Calculated properties

compound; space group; system; method; energy of the lowest unoccupied d state relative to the CBM (G0W0 on HSE06) [eV]
sodium manganese selenide (Na2MnSe2); Ibam; start: HSE06; spin-polarised G₀W₀@HSE06; 1.02